DFT results

Q: What does r2SCAN, of the electrons alone, at long wavelengths give for SrNpN3 (space group Ibam)?
A: The refractive index is 3.484 and the birefringence magnitude is 0.951.

Task: estimate the r2SCAN, of the electrons alone result for Na2TlTaSe4 (space group Fmm2).
Answer: refractive index 2.433 and birefringence magnitude 0.154

Task: estimate the r2SCAN, of the electrons alone, at long wavelengths result for K2SiF6 (space group P-3m1).
Answer: refractive index 1.397 and birefringence magnitude 0.011
In experiments on K2SiF6 (I1_1 type, Fm-3m), the refractive index is 1.3391 (at 589 nm).

Q: What does r2SCAN, of the electrons alone give for MgB2S4 (space group I-4)?
A: The refractive index is 2.319 and the birefringence magnitude is 0.016.